Computed values

rhombohedral Bi2Se3, sheet, 3 monolayers
functional: HSE06@PBE
CBM depth below vacuum: 4.96 eV

HfVO4 (I41md), (110) surface, 9.5 Å film
functional: DFT (PBE)
work function Φ: 4.95 eV